Computed values

* Au1 Ba4 O1 (I4_1/a, #88): DFT-r2SCAN average volume of barium atoms by Bader partitioning 42.1 Å^3, average volume of gold atoms by Bader partitioning 52.9 Å^3, average volume of oxygen atoms by Bader partitioning 19.7 Å^3
* Al1 Cl7 Se1 (P1, #1): r2SCAN+rVV10 hole mass along an axis tilted 9° from [11−1] 20 m_0, hole mass along an axis tilted 13° from [011] 39 m_0
* Cu1 S6 Tl2 (C2/c, #15): r2SCAN+rVV10 V/N 29.4 Å^3/atom
* Co1 Ni2 Ti6 (Amm2, #38): DFT-r2SCAN V/N 15.1 Å^3/atom
* CuSbF6 (P-31c): DFT-r2SCAN optical dielectric constant (real part, 633 nm) -1.6, imaginary relative permittivity (2nk) at 633 nm 1.8
* Sc2AuSi (Amm2): DFT-r2SCAN E_form -0.84 eV atom⁻¹
* Fe3 Ir5 (Cmmm, #65): DFT-r2SCAN n(Fe 3d) per atom summed over filled states 6.5, Fe 3d-band center vs. E_F (occupied states) -3.56 eV, n(Ir 5d) per atom summed over filled states 8.0, Ir 5d-band center vs. E_F (occupied states) -3.38 eV
* In2 Mg8 Ni1 (Immm, #71): DFT-r2SCAN EFG V_zz (Ni) -2.20 ×10²¹ V/m², Ni-site field-gradient asymmetry parameter 0.79, magnitude of C_Q(Ni) 8.63 MHz, position of the highest-frequency peak in the nickel NQR spectrum 4.75 MHz, EFG V_zz (In) -4.03 ×10²¹ V/m², In-site field-gradient asymmetry parameter 0.02